First-principles data

formula; symmetry; case; theory; remark; result
rhombohedral TlAgSe2; R-3m, No. 166; +2.4% (11-20) biaxial strain; DFT-r2SCAN; doubtful; energy relative to the unstrained cell 6.544 meV/atom
orthorhombic Ni2PtTi; Cmcm, No. 63; -; LAK; doubtful: it includes the strain energy of another functional's geometry; energy of formation -0.59 eV/atom
rhombohedral BiY6O12; R-3, No. 148; -; LDA (VWN); -; density of states within about 0.4 eV of the Fermi level 0.577 states/eV per atom
trigonal ordered In0.5Al0.5Sb; P3m1, No. 156; -; sX-LDA; -; volume 30.7 Å³/atom
monoclinic ordered MgSe0.25Te0.75; Pm, No. 6; -; DFT-r2SCAN; -; energy of formation -1.15 eV/atom
orthorhombic Pd3Na2Se4; Fmmm, No. 69; -; DFT-PBEsol; -; volume 22.1 Å³/atom
rhombohedral GaGeBi; R-3m, No. 166; -; DFT-PBEsol; -; energy of formation 0.14 eV/atom
orthorhombic SnInAg; Ima2, No. 46; -; DFT-PBEsol; without LO-TO splitting; top optical phonon 163 cm-1